We ran r2SCAN meta-GGA on Hf3Ti3Mo2Ga4 (space group C2/m) and found that its mean bond length at the Ti site for 14-fold coordination is 2.994 Å and its mean bond length at the Hf site for 14-fold coordination is 2.995 Å.
We ran r2SCAN meta-GGA on Ru2TiAl3 (space group Amm2) and found that its mean bond length at the Ti site for 14-fold coordination is 2.832 Å.
We ran r2SCAN meta-GGA on ordered Zr0.5Ti0.5V5 (space group C2/m) and found that its mean bond length at the Ti site for 14-fold coordination is 2.861 Å and its mean bond length at the Zr site for 14-fold coordination is 2.885 Å.